Calculated properties

Task: estimate the DFT-PBEsol result for TiTa2V3N6 in P3m1 (with the lattice vectors of TiTa2Nb3N6).
Answer: magnetic moment 0.05 μB per atom

Q: What does r²SCAN+D3(BJ)-ATM+SOC give for InGa2Al2Sb5 in I-4m2?
A: The formation energy is -0.20 eV atom⁻¹.

Task: estimate the SevenNet-l3i5 (machine-learned potential) result for TiNbAu in P4/nmm (4 GPa).
Answer: volume 17.1 Å^3/atom

Task: estimate the DFT-PBEsol result for KAgBiCl6 in C2.
Answer: bulk modulus 12 GPa

Task: estimate the PET-OMat-S+D3(BJ) (machine-learned potential) result for In2Ga2SSe3 in Pm.
Answer: lowest optical-branch frequency at the BZ center (negative for an imaginary mode) 45.95 cm^-1

Q: What does MACE-MPA-0 (machine-learned potential) give for YNi3Au2 in P6/mmm?
A: The lowest optical-branch frequency at the BZ center (negative for an imaginary mode) is 28.45 cm^-1.

Task: estimate the DFT-r2SCAN result for ZrAl2Ge in I4/mmm.
Answer: volume 17.3 Å^3/atom

Q: What does DSH give for BaBeAsH in P3m1?
A: The calculated band gap E_g is 2.24 eV.

Task: estimate the Hartree-Fock result for In4Al2PN5 in P3m1.
Answer: calculated smallest valence-to-conduction band gap at the same k-point 2.466 eV

Q: What does DFT-r2SCAN give for BaCdAl2Si in Imm2?
A: The electron-phonon coupling constant λ is 0.360 and the electron mean free path λ (300 K) is 9.216 nm.

Task: estimate the DFT-PBEsol result for AlGa3N4 in Pmm2.
Answer: volume 11.1 Å^3/atom

Q: What does DFT-r2SCAN give for Mg2CdSe3 in Cmc21?
A: The ρ_calc is 4.062 g/cm3, the average nearest-neighbor distance is 2.586 angstrom, the length of lattice vector a is 12.77 angstrom, the unit-cell edge length b is 7.372 angstrom, the lattice constant c is 6.913 angstrom and the Se–neighbour distance averaged over the 4 closest atoms is 2.602 angstrom.

Q: What does DFT-PBEsol give for SrIrO6I in P312?
A: The bulk modulus is 95 GPa.

Task: estimate the DFT (LDA) result for CoAl7 in Fm-3m.
Answer: volume 14.4 Å^3/atom

Task: estimate the BEEF-vdW result for Cd6Zn2SSe7 in P3m1 (+3% biaxial strain in the (0001) plane).
Answer: calculated band gap E_g 0.59 eV

Task: estimate the DFT-r2SCAN result for Ba2LaSbO6 in C2/m.
Answer: ρ_calc 6.487 g/cm3, average nearest-neighbor distance 2.186 angstrom, length of lattice vector a 10.55 angstrom, unit-cell edge length b 6.095 angstrom, lattice constant c 6.152 angstrom and angle between the a and c axes of the conventional cell 125.2 deg

Task: estimate the DFT-r2SCAN result for ZrRu6P4 in P-6m2.
Answer: phonon resistivity ρ_ph perpendicular to c at room temperature 111.0 uOhm cm, phonon-induced electrical resistivity in the c direction at room temperature 31.55 uOhm cm, electron-phonon coupling constant λ 0.522 and electron mean free path λ (300 K) 4.497 nm

Task: estimate the HSE12s result for CsNaPdH2 in I4mm (biaxially strained by +1.5% in the (001) plane, cell otherwise fixed).
Answer: calculated band gap E_g 0.80 eV

Task: estimate the DFT-PBEsol result for KHg2AlS4 in I222.
Answer: lowest optical-branch frequency at the BZ center (negative for an imaginary mode) 34.92 cm^-1, mean electronic dielectric constant ε_∞ 5.659 and n_∞ (orientational average) 2.379

Task: estimate the DFT-r2SCAN result for SrGaAlS4 in P4/nbm (with the lattice vectors of SrGaAlSe4).
Answer: lowest optical-branch frequency at the BZ center (negative for an imaginary mode) 43.14 cm^-1, mean electronic dielectric constant ε_∞ 4.203, n_∞ (orientational average) 2.050 and signed birefringence (n_ε − n_ω) 0.198

Task: estimate the r²SCAN-L result for RbCdYCl6 in P312.
Answer: average electron effective mass 0.77 m0

Task: estimate the DFT (LDA) result for CsLiO in P4/nmm.
Answer: volume 16.6 Å^3/atom

Task: estimate the PET-OMat-S (machine-learned potential) result for La2AlTe in P4/mmm.
Answer: formation energy -0.86 eV atom⁻¹

Task: estimate the DFT-r2SCAN result for Ta3GaC in Cmcm (remark: without LO-TO splitting).
Answer: top zone-centre optical mode 718 cm^-1